Calculations on NdPd2Sn2 in I4/mmm with mBEEF yield a net magnetic moment of 0.7 μB per atom.
Calculations on ZrVSi2O7 in #5 (spin-polarized, FM) with r2SCAN meta-GGA yield a net magnetic moment of 0.3 μB per atom.
Calculations on HfW2VO8 in #21 (with the lattice vectors of HfTi2VO8) with r2SCAN meta-GGA yield a net magnetic moment of 0.1 μB per atom.
Calculations on RuCoNiCu2Al5 in Amm2 (-3.6% uniaxial strain along [001]) with HSE06 hybrid DFT yield a net magnetic moment of 0.1 μB per atom.
With TM, we obtain for Y2FeC2 in #12 (collinear AFM, moments changing sign from one (100) plane to the next) a net magnetic moment of 0.0 μB per atom.
With r2SCAN+SOC, we obtain for Sr2RuRhO6 in R-3 a net magnetic moment of 0.3 μB per atom.
With r2SCAN meta-GGA, we obtain for Mn7Ni in #47 ((001) in-plane biaxial strain of +4.5%) (remark: doubtful) a net magnetic moment of 0.7 μB per atom.
With r2SCAN meta-GGA, we obtain for Fe3Rh2PdNi6 in #25 a net magnetic moment of 1.3 μB per atom.
With r2SCAN+SOC, we obtain for La2FeCoO6 in R-3 a net magnetic moment of 0.5 μB per atom.
Calculations on TlMnBr3 in #221 with DFT-LDA yield a net magnetic moment of 0.0 μB per atom.
Calculations on FrMnBi in #129 (with the lattice vectors of FrMnSb) with HSE06 hybrid DFT yield a net magnetic moment of 0.0 μB per atom.
With r2SCAN meta-GGA, we obtain for VMnCoPd in #47 (remark: doubtful) a net magnetic moment of 0.7 μB per atom.